Computed values

galaxite (manganese aluminate) was studied in rigid-ion Morse (force field), where its volume per atom equals 9.8 A^3/atom.